First-principles data

## Sr2Pt2Al3GaSi2 (C2)
GGA-PBEsol results
electronic DOS in a window of about ±0.4 eV centered on the Fermi energy: 0.365 states/eV per atom
E_mix (ref. SrPtAl2Si and SrPtGa2Si, both I4mm): 2.983 meV/atom

## Pd7B3 (P63mc), neutral B interstitial, 40-atom cell, Pd-rich
HSE06 results
remark: doubtful: it includes the strain energy of another functional's geometry
defect formation energy: 2.31 eV

## CuNi3Sn2Sb (Cm)
BEEF-vdW results
electronic DOS in a window of about ±0.2 eV centered on the Fermi energy: 0.433 states/eV per atom

## HfPt2S2Se4 (C2/m), two-dimensional structure, N = 2 layers
HISS+SOC results
EA: 4.36 eV

## Cs2MnCl6(110) slab (Fm-3m), 3.6 Å thick
HSE06 results
highest spin magnetic moment among all atomic sites: 3.256 Bohr magnetons

## Ag3In2Sb2 (P-1)
r²SCAN results
remark: doubtful: the cells may differ in a second way, such as a distortion that only some of them made, so their differences needn't come from the stated change
atomic volume: 24.2 Å^3/atom

## Pd3Au7 (C2/m), neutral vacant palladium site (Va_Pd) (next to 12 Au), gold-rich, 30 atoms/cell
HSE06 results
remark: doubtful: it includes the strain energy of another functional's geometry
defect formation energy: 0.66 eV

## Ca4Pt2Pd (R-3m)
SevenNet-0 (machine-learned potential) results
single-crystal elastic constant C44: 26.24 GPa
Voigt-Reuss-Hill Poisson ratio ν_VRH: 0.313
longitudinal wave speed cL in a polycrystal: 3.726 km s⁻¹
transverse sound velocity vt of the polycrystalline aggregate: 1.943 km s⁻¹
Debye temperature derived from elastic moduli: 222.1 K

## Ga3AlPSb3 (Amm2), germanium-on-antimony substitution (Ge_Sb) (next to 4 Ga), 1 of 12 replaced
HSE06 results
calculated largest energy gap near the Fermi level: 0.556 eV
calculated ε(lowest unoccupied) − ε(highest occupied): 0.000 eV

## HfTiNi2 (R-3m), (11-20) surface, 8.3 Å film
HSEsol results
work function φ: 3.91 eV

## ScGaAl2O6(10-10) slab (P-3m1), 10.9 Å thick
MACE-MPA-0 (machine-learned potential) results
surface energy γ: 1.09 J m⁻²

## Cd2HgTe3(010) slab (Pmn2_1), 13.8 Å thick
r²SCAN results
surface energy γ: 0.15 J m⁻²

## Ag2Cu (P3m1), palladium-on-silver substitution (Pd_Ag) (site 6 of 6), 1 of 24 replaced
SevenNet-0 (machine-learned potential) results
substitutional energy: -0.40 eV

## Ag2HgGeSSe3 (Cm), bismuth-on-germanium substitution (Bi_Ge), 1 of 4 replaced
PET-MAD-S 1.6 (machine-learned potential) results
substitutional energy: 0.97 eV

## Pt2Te3 (C2/m), germanium-on-platinum substitution (Ge_Pt) (next to 3 Pt and 3 Te), 1 of 12 replaced
GGA-PBEsol results
electronic DOS in a window of about ±0.4 eV centered on the Fermi energy: 0.397 states/eV per atom

## HfTiZn2 (Fm-3m), indium-on-zinc substitution (In_Zn), 1 of 16 replaced
r²SCAN results
electronic DOS in a window of about ±0.4 eV centered on the Fermi energy: 0.554 states/eV per atom

## MoWRu5Cu (Amm2)
N12 results
remark: doubtful: it includes the strain energy of another functional's geometry
E_mix (ref. W2Ru5Cu and Mo2Ru5Cu, both Amm2): -0.055 meV/atom

## In4Al2P3As3 (R3)
GGA-PBEsol results
atomic volume: 24.9 Å^3/atom

## hexagonal Laves phase YOs2, calcium-on-yttrium substitution (Ca_Y), 8.33% Ca doping
r²SCAN results
electronic DOS in a window of about ±0.4 eV centered on the Fermi energy: 0.872 states/eV per atom

## Y4PtSe2S (P2/m), lutetium-on-yttrium substitution (Lu_Y) (next to 1 Pt, 2 S and 3 Se), 1 of 16 replaced
N12 results
remark: doubtful: it includes the strain energy of another functional's geometry
substitutional energy: 0.31 eV

## Pt2CuAl(100) slab (I4/mmm), 6.0 Å thick
r²SCAN results
mean nearest-neighbour distance: 2.590 angstrom
film thickness measured between the outermost atomic centers: 4.200 angstrom
minimum distance between any two atoms: 2.557 angstrom

## 12H polytype of CdI2 (P-3m1), two-dimensional structure, 1-layer
r²SCAN+D3(BJ) results
EA: 3.74 eV

## Y2Fe2CSn2(010) slab (C2/m), 4.1 Å thick
r²SCAN results
surface energy γ: 1.52 J m⁻²

## Ti2NbGe6 (C222), (001) surface, 6.7 Å film
r²SCAN results
work function φ: 4.26 eV

## CaNi2 (P6_3/mmc)
HSE06 results
remark: doubtful: the average over energy may be far from the value at the Fermi level itself, and can even change the other way
electronic DOS in a window of about ±0.4 eV centered on the Fermi energy: 0.356 states/eV per atom

## MnFe3Co(110) slab (Imm2), 7.9 Å thick
r²SCAN results
remark: doubtful: it includes the strain energy of another functional's geometry
surface energy γ: 2.27 J m⁻²

## Mg2HgZnS4 (I-42m), (100) surface, 5.7 Å film
WC results
remark: doubtful: it includes the strain energy of another functional's geometry
surface energy γ: 1.00 J m⁻²

## SrPtTeO6(11-20) slab (P312), 10.5 Å thick
TM results
valence band maximum below the vacuum level: 5.75 eV

## Ge3C2 (I-4m2), indium-on-germanium substitution (In_Ge) (site 1 of 4), 16.7% In doping
GFN1-xTB (tight binding) results
electronic DOS in a window of about ±0.4 eV centered on the Fermi energy: 0.207 states/eV per atom

## SrAuZnSi2 (I-4m2)
r²SCAN+SOC results
remark: doubtful: it includes the strain energy of another functional's geometry
ΔEf: -0.48 eV atom⁻¹

## Ir4Pt4Cu3Ni3 (P1)
GGA-PBEsol results
electronic DOS in a window of about ±0.4 eV centered on the Fermi energy: 1.251 states/eV per atom
E_mix (ref. Ir2Pt2Cu3 and Ir2Pt2Ni3, both C2/m): 7.354 meV/atom

## Y6As2PTe3 (P-1), selenium-on-tellurium substitution (Se_Te) (site 2 of 2), 1 of 9 replaced
LDA results
remark: doubtful: it includes the strain energy of another functional's geometry
substitutional energy: -0.74 eV